compound  system  method  remark  average a-axis dynamical effective charge of titanium [e]  bb component of the Born effective charge tensor averaged over Ti sites [e]  mean titanium Born dynamical charge along c [e]  average a-axis dynamical effective charge of oxygen [e]  bb component of the Born effective charge tensor averaged over O sites [e]  mean oxygen Born dynamical charge along c [e]
rutile modification of TiO<sub>2</sub>  film orientation: (111), imposed fraction of misfit to IrO<sub>2</sub>: 25%, space group: C2/m, axes: ideal rutile with a ≤ b  PBEsol on r2SCAN+rVV10 geometries  not checked against measurements; its symmetry isn't settled  6.28  6.28  7.61  -3.14  -3.14  -3.81